We ran WC on magnesium titanate (R32, no. 155) (ordered R32 structure with 75% unlike-atom pairs) (remark: doubtful: it includes the strain energy of another functional's geometry) and found that its energy difference ΔE with respect to the R-3 arrangement having 25% dissimilar-atom pairs is 59.00 meV/atom.